Simulation summary

We ran r2SCAN on an O atom (bonded to 2 In and 2 Ga; 2.36 Å from the defect) at interstitial H (charge -1; as a hydroxyl; nearest metals Zn at 2.3 Å, Zn at 2.4 Å, Ga at 2.7 Å, Zn at 2.9 Å and Ga at 3.0 Å) in a-InGaZnO (In:Ga:Zn = 2:1:3) (remark: not checked against measurements; a learned potential made the glass; it may ionize in a larger cell; metals trap two of the electrons, and in HSE06 such forms are almost never as stable as charge +1; without the cell's charged background, about 0.2 eV higher per unit of positive charge; with the core hole its sign may differ) and found that its initial-state O 1s binding-energy shift (relative to its element's mean in the defect-free film) is 0.64 eV and its initial-state O 1s binding-energy shift (relative to the same atom without the defect) is -0.02 eV.
When a Ga atom (bonded to 4 O; 3.89 Å from the defect) at an O vacancy holding one H (charge +1; as H on metal; the missing O was bonded to 2 In and 1 Ga; nearest metals Ga at 1.9 Å, In at 1.9 Å, In at 2.5 Å, Ga at 2.9 Å and Zn at 3.0 Å) in a-InGaZnO (In:Ga:Zn = 2:3:1) is calculated with LAK on r2SCAN geometries (remark: such values missed their lab check; a learned potential made the glass), the quadrupole coupling C_Q of ⁷¹Ga is -10.2 MHz.
We ran rev-vdW-DF2 on an ordered monolayer of the sulfonic acid C10H5F17O3S (R-SO3H → RSO3* + H*, R = 1H,1H,2H,2H-perfluorodecyl, H* on a surface anion) on uncovered (110) surface of SnO₂ with the rutile structure (1.86 molecules per nm², 2 per cell) (remark: not checked against measurements; sensitive to the slab's thickness) and found that its reaction energy per molecule (from the uncoated surface and the gas, negative if favourable) is -3.60 eV and its reaction energy per area (from the uncoated surface and the gas, negative if favourable) is -6.7 eV/nm².
When an In atom (bonded to 6 O; to 5 O without the defect; 2.79 Å from the defect) at interstitial H (charge +1; as a hydroxyl; nearest metals Zn at 2.4 Å, In at 2.8 Å, In at 2.8 Å, In at 2.9 Å and In at 3.2 Å) in amorphous oxide of In and Zn in the atomic ratio 2:1 is calculated with HSE06 on r2SCAN geometries (remark: such values missed their lab check, which had only other elements; a learned potential made the glass), the quadrupole coupling C_Q of ¹¹⁵In is 208 MHz.
We ran RPBE on nitrogen at the coincidence-lattice interface between the (111) face of Cu and the (0001) face of Ti (one solute atom per 0.66 nm², matched at 4:3 surface cells, rotated by 30°, Ti strained by -0.6% and -0.6%) (remark: not checked against measurements; an idealized interface, with no sites tried inside the Ti; a lower, rearranged form isn't counted) and found that its segregation energy from an interstitial site in bulk Cu (negative if bound) (most stable site) is -3.96 eV.
When the aqueous oxidation of the Ge-Si bond of GeH(OH)2-SiH3 (a cluster model of SiGe) by H2O2 with F⁻ (3 further explicit waters, etchant at 1 mol/L, its parts already together, multistep oxidation) is calculated with ωB97M-V/SMD//B3LYP-D4 (remark: this method missed its lab check; no saddle was found, so a constrained structure stands in for it), the Gibbs energy of the second transition state relative to the separated reactants (Ge-Si breaks, 25 °C) is 24.0 kJ/mol, the Gibbs energy of the third transition state relative to the separated reactants (Si-O forms and H transfer, 25 °C) is 19.1 kJ/mol and the Gibbs energy of the fourth transition state relative to the separated reactants (Si-F breaks and H transfer, 25 °C) is 35.6 kJ/mol.
We ran HSE06 on a pair made of a substitutional Sb impurity at the Ge site and a Ge vacancy in argutite (GeO₂) (charge -2, spin 1/2, about C1 symmetry, nucleus: Ge with 6 O at 1.85 to 1.91 Å, 1.91 Å from the atom with the most spin) (remark: the isotropic part lacks core polarization) and found that its isotropic ⁷³Ge hyperfine coupling a is 11.8 MHz and its axial ⁷³Ge hyperfine coupling b (A∥ = a + 2b) is -0.23 MHz.
When Mo in an interstitial position in 4H-SiC (4H polytype, neutral) is calculated with r2SCAN + T-matrix (remark: not checked against measurements), the lowest resonant phonon-scattering frequency (sharp or broad, from the scattering phase shifts) is 6.0 THz.